DFT results

ordered Hf0.5Zr0.5O2 (Pc, no. 7), complex formed by scandium replacing hafnium and carbon replacing oxygen, ordered alloy, lowest-energy configuration for each charge state / HSE06 (remark: the spin is unsure; its two charges lie on unlike sites or axes; not checked against measurements) / (-1/+1) CTL above the VBM 3.26 eV / shift per unit pressure of the (+1/-1) defect level measured from the valence band edge, ET − EV 11 meV/GPa / pressure coefficient of EC − ε(+1/-1) 0 meV/GPa
α-Ge, complex formed by a substitutional carbon dopant and a substitutional bismuth dopant, most favourable atomic arrangement for each defect charge / r2SCAN / acceptor ionization energy (-1/0) 0.38 eV / shift per unit pressure of the (0/-1) defect level measured from the valence band edge, ET − EV 21 meV/GPa / pressure coefficient of EC − ε(0/-1) 25 meV/GPa
c-BP, selenium replacing phosphorus / HSE06 + a hydrogenic model with r2SCAN's band mass (remark: this method missed its lab check) / (0/+1) CTL above the VBM 1.91 eV / donor ionization energy (0/+1) 0.06 eV
α-Al2O3, silver at an interstitial site, total magnetic moment 1 μB for q = 0 and 0 μB for q = -1, metastable configuration at q = 0 / HSE06 (remark: one charge is never the lowest (negative U)) / acceptor ionization energy (-1/0) 6.24 eV / (-1/0) CTL below the CBM 1.87 eV
NH3 at an selenium site in freestanding monolayer 2H-WSe2 / r2SCAN+rVV10 (remark: such values missed their lab check) / (+1/+2) CTL above the VBM 0.00 eV / (+1/+2) CTL below the CBM 1.70 eV / Fermi-level position of the +2/+1 charge-state transition, with the vacuum level as zero -5.34 eV
o-HfO2 (Pca2_1, no. 29), rhenium replacing hafnium / r2SCAN with HSE06 band edges (remark: spin-orbit coupling matters here, and is left out; less sure for a partly filled d or f shell; an unsure finite-size correction; the host's gap may be too narrow) / (-5/-3) CTL above the VBM 5.08 eV / (-5/-3) CTL below the CBM 1.00 eV
C (Fd-3m), Na on C's site, net spin 0 μB at charge +1 and 1 μB at charge 0, in a metastable form at charge 0 / r2SCAN (remark: the spin is unsure; may be a broken-symmetry spin state; this method missed its lab check) / (0/+1) CTL above the VBM 1.20 eV / donor ionization energy (0/+1) 3.15 eV
monoclinic Ga2O3, complex formed by a vacant gallium site and magnesium replacing gallium, occupying the Ga(4 O, mean 1.84 Å) and Ga(6 O, mean 2.00 Å) sites, net magnetization 1 μB in charge state +1 and 2 μB in charge state 0, metastable configuration in charge states +1 and 0 / r2SCAN (remark: the same atoms are lower as another defect; may be a broken-symmetry spin state; one charge is never the lowest (negative U); the pair isn't bound at some charges; this method missed its lab check) / (0/+1) CTL above the VBM 0.27 eV / donor ionization energy (0/+1) 2.75 eV
HfSiO4 (I41/amd), Ag on Hf's site / r2SCAN with HSE06 band edges (remark: less sure for a partly filled d or f shell; the host's gap may be too narrow) / acceptor ionization energy (-1/0) 1.19 eV / (-1/0) CTL below the CBM 6.05 eV / (-2/-1) CTL above the VBM 2.06 eV / (-2/-1) CTL below the CBM 5.19 eV / (-3/-2) CTL above the VBM 4.03 eV / (-3/-2) CTL below the CBM 3.21 eV
4H-SiC (P6_3mc, no. 186), complex formed by magnesium replacing silicon and beryllium replacing silicon, Si(h)–Si(h) pair, M = 2 μB (q = 0), M = 1 μB (q = -1), metastable at q = -1 / r2SCAN (remark: the spin is unsure; this method missed its lab check) / acceptor ionization energy (-1/0) 0.43 eV / (-1/0) CTL below the CBM 2.17 eV
cubic Sc2O3, tungsten at an interstitial site / r2SCAN with HSE06 band edges (remark: a lower state may be missing; spin-orbit coupling matters here, and is left out; less sure for a partly filled d or f shell; an unsure finite-size correction; the host's gap may be too narrow) / (+5/+6) CTL above the VBM 1.47 eV / (+5/+6) CTL below the CBM 4.22 eV / (+4/+5) CTL above the VBM 1.85 eV / (+4/+5) CTL below the CBM 3.84 eV / (+3/+4) CTL above the VBM 2.32 eV / (+3/+4) CTL below the CBM 3.38 eV
OH on S's site in free-standing monolayer MoSSe (Janus 2H) / HSE06 (remark: depends on the cell's size; such values missed their lab check) / acceptor ionization energy (-1/0) 2.18 eV / (-1/0) CTL below the CBM -0.08 eV / Fermi-level position of the 0/-1 charge-state transition, with the vacuum level as zero -3.88 eV